Calculated properties

Compound  Case  Theory  Remark  Electric quadrupole coupling constant C_Q of the ²H nucleus [MHz]  Asymmetry parameter η of the electric field gradient tensor
amorphous Ga-Zn oxide (Ga:Zn = 1:5)  H atom (neighbours Zn at 1.74 Å (which has 4 O), Zn at 1.76 Å (4 O); nearest O at 2.64 and 2.65 Å) at an O vacancy with one H 2.3 Å away (charge -1; as H on metal; the missing O was bonded to 2 Ga and 1 Zn; the metals nearest to the vacant site are Ga at 1.6 Å, Ga at 1.8 Å, Zn at 2.5 Å, Zn at 2.9 Å and Zn at 3.3 Å)  HSE06 on r2SCAN geometries  such values missed their lab check, which had only other elements; a learned potential made the glass; metals trap two of the electrons, and in HSE06 such forms are almost never as stable as charge +1  0.065  0.08
amorphous oxide of In and Ga in the atomic ratio 2:1  H atom (neighbours Ga at 1.58 Å (which has 3 O), In at 2.44 Å (5 O); nearest O at 2.70 and 2.74 Å) at an O vacancy holding one H (charge +1; as H on metal; the missing O was bonded to 1 In and 2 Ga; nearest metals Ga at 1.9 Å, Ga at 2.5 Å, In at 2.6 Å, In at 2.9 Å and Ga at 3.6 Å)  HSE06 on r2SCAN geometries  such values missed their lab check, which had only other elements; a learned potential made the glass  0.072  0.18
In-Ga-Zn oxide (amorphous, 3:1:1 metal atomic ratio)  H atom (neighbours In at 1.85 Å (which has 5 O), In at 2.03 Å (5 O); nearest O at 2.44 and 2.55 Å) at interstitial H (charge -1; as H on metal; nearest metals In at 1.8 Å, In at 2.0 Å, Ga at 3.2 Å, Zn at 3.3 Å and Ga at 3.5 Å)  r²SCAN  such values missed their lab check, which had only other elements; a learned potential made the glass; usually not the lowest form at this charge  0.042  0.55
amorphous oxide of In and Ga in the atomic ratio 1:5  H atom (neighbours Ga at 1.58 Å (which has 3 O); nearest O at 2.62 and 2.67 Å; H at 2.23 Å) at an O vacancy holding two H (charge 0; as two H on metals; the missing O was bonded to 3 Ga; nearest metals Ga at 1.9 Å, Ga at 2.0 Å, Ga at 2.1 Å, Ga at 3.7 Å and Ga at 3.9 Å)  LAK on r2SCAN geometries  such values missed their lab check, which had only other elements; a learned potential made the glass  0.074  0.13
a-InGaZnO₄ (cooling rate 270 K/ps)  H atom (of a hydroxyl; nearest O at 1.005 and 1.62 Å; its O has Zn at 2.04 Å (which has 4 O), In at 2.15 Å (5 O), In at 2.28 Å (4 O)) at interstitial H (charge -1; as a hydroxyl; nearest metals In at 2.4 Å, In at 2.6 Å, Zn at 2.6 Å, Zn at 2.8 Å and Ga at 2.9 Å)  LAK on r2SCAN geometries  such values missed their lab check, which had only other elements; a learned potential made the glass; it may ionize in a larger cell; metals trap two of the electrons, and in HSE06 such forms are almost never as stable as charge +1; includes a lasting rearrangement of the glass  0.179  0.09
amorphous oxide of Ga and Zn in the atomic ratio 1:1  H atom (of a hydroxyl; nearest O at 0.983 and 1.73 Å; its O has Ga at 2.02 Å (which has 6 O), Zn at 2.11 Å (3 O), Zn at 2.12 Å (4 O)) at interstitial H (charge -1; as a hydroxyl; nearest metals Zn at 2.2 Å, Zn at 2.3 Å, Ga at 2.4 Å, Ga at 2.5 Å and Zn at 2.6 Å)  LAK on r2SCAN geometries  such values missed their lab check, which had only other elements; a learned potential made the glass; metals trap two of the electrons; includes a lasting rearrangement of the glass  0.229  0.08
amorphous In-Ga-Zn oxide (In:Ga:Zn = 10:1:1)  H atom (neighbours Ga at 1.63 Å (which has 3 O), Zn at 1.88 Å (4 O); nearest O at 2.70 and 2.73 Å) at an O vacancy holding one H (charge +1; as H on metal; the missing O was bonded to 2 Ga and 1 Zn; nearest metals Ga at 1.8 Å, Zn at 1.9 Å, Ga at 2.8 Å, Ga at 3.2 Å and In at 3.5 Å)  r²SCAN  such values missed their lab check, which had only other elements; a learned potential made the glass  0.067  0.18
amorphous In-Ga-Zn oxide (In:Ga:Zn = 3:1:2)  H atom (of a hydroxyl; nearest O at 0.967 and 2.69 Å; its O has Zn at 2.07 Å (which has 4 O), Zn at 2.07 Å (4 O), In at 2.26 Å (6 O)) at an O vacancy holding two H (charge +2; as one H on metal and a hydroxyl; the missing O was bonded to 4 In; nearest metals In at 2.1 Å, In at 2.3 Å, In at 2.3 Å, In at 2.6 Å and Ga at 3.5 Å)  r²SCAN  such values missed their lab check, which had only other elements; a learned potential made the glass  0.303  0.02